formula	space group	system	method	remark	result
ZrHfN2O	#107	-	MACE-MPA-0 (machine-learned potential)	-	second-order elastic constant C44 17.16 GPa; ν_VRH 0.390; vL (polycrystal) 5.371 km/s; polycrystalline shear wave velocity 2.284 km/s; θD^el 294.2 K
Ga2MnWO8	Cmmm	-	MACE-MPA-0 (machine-learned potential)	without LO-TO splitting	highest phonon wavenumber at q = 0 (without LO–TO splitting) 795 cm-1
Al3InPAsSb2	Amm2	-	PBEsol	-	volume 26.5 A^3/atom
ZrI2	-	Vac(I) (q = 0) defect (site 2 of 2) in a sheet, 36 atoms per supercell	HSE06	doubtful	electron affinity χ 3.55 eV
Sc5Al3N8	Pmmm	-	HSE06	-	computed widest gap in the density of states around EF 1.347 eV; computed energy gap between occupied and unoccupied states 1.347 eV
AgMg2F5	#63	O(i) (q = 0) defect, 48 atoms per supercell	WC	-	M_tot per cell 2 Bohr magnetons; largest atomic spin magnetic moment 1.194 Bohr magnetons
In4Rh	#123	-	PET-MAD-S 1.6 (machine-learned potential)	-	enthalpy of formation -0.25 eV per atom
TaTe4Cl	#15	-	rev-vdW-DF2	-	average distance from Cl to its 2 nearest neighbors 2.858 Å
Nb3Br8	P-3m1	-	rVV10	-	enthalpy of formation -1.22 eV per atom
InPd3NiGd	#160	-	PBEsol	-	total magnetic moment per atom 1.16 Bohr magnetons per atom
Mg3WO6	P21/c	(010) surface, 10.6 Å film	PBEsol	-	electron affinity χ 3.09 eV
(100) GaPd2Sr2 surface	#71	4.3 Å thick	MACE-MPA-0 (machine-learned potential)	-	surface energy γ 0.60 J/m2